DFT results

When trigonal intermetallic Pt2Pb3 (P-3m1) is calculated with AM05, the density of states N(E) averaged over approximately E_F ± 0.2 eV is 0.429 states/eV per atom, the shear modulus (VRH average) is 18.85 GPa, the aggregate Young's modulus Y (VRH) is 52.74 GPa, the C11 is 114.7 GPa, the C12 is 82.53 GPa and the C13 is 75.10 GPa.

We ran HSE06+D3(BJ) on trigonal V4Se7S (P3m1) (ferromagnetically ordered) and found that its total magnetic moment per atom is 0.38 Bohr magnetons per atom.